Simulation summary

formula	symmetry	system	functional	remark	substitution energy E_sub [eV]
β1-AlCu3	-	Ga_Al center, substituted fraction x = 1/8	HSE06	-	0.26
Cs2F5In	P4/mmm, #123	Rb_Cs center, substituted fraction x = 1/8	r2SCAN	-	0.18
Al3B2As5	I-4m2	Ga substituting for B, 1 in 10	HSE06	doubtful: it includes the strain energy of another functional's geometry	-1.48
RuTa6V	I4/mmm, #139	Ag_Ru center, substituted fraction x = 1/4	HSE06	-	2.95
In2PSb	Pm	Pb substituting for In (site 4 of 6), 1 in 12	LDA	doubtful: it includes the strain energy of another functional's geometry	1.11
InGa5N5As	Cm	Sn substituting for Ga (site 2 of 5), 1 in 15	r2SCAN	-	1.91
Fe2Al3Si	Fd-3m	As substituting for Al, 1 in 12	LDA	doubtful: it includes the strain energy of another functional's geometry	1.18
Ga2S2Te	I41md, #109	Bi_Te center, substituted fraction x = 1/8	BEEF-vdW	doubtful: it includes the strain energy of another functional's geometry	1.12
Ni3YZn2	Cmmm, #65	Ti_Y center, substituted fraction x = 1/6	PBEsol	-	1.35
Al2MoO6	P42/mnm, #136	substitutional vanadium on the Mo site, substituted fraction x = 1/4	PET-MAD-S 1.6 (machine-learned potential)	-	0.71
CdS7Zn6	R3m, #160	Hg_Zn center (site 2 of 6), substituted fraction x = 1/18	LDA	doubtful: it includes the strain energy of another functional's geometry	1.12
ordered Mg0.25Hg0.5Zn0.25Te	P3m1, #156	Ag_Zn center, substituted fraction x = 1/4	PBEsol	-	0.91
K2PbZrTe4	P2/m	Ti substituting for Zr, 1 in 4	HSE06	-	1.20
F6Rb3Sb	R3, #146	Zn_Sb center, substituted fraction x = 1/4	PBEsol	-	0.97
WAl3	Pmm2	Mo substituting for W, 1 in 8	AM05	doubtful: it includes the strain energy of another functional's geometry	-0.39
CsK2CoO2	I4/mmm	Rb substituting for Cs, 1 in 5	r2SCAN	-	0.09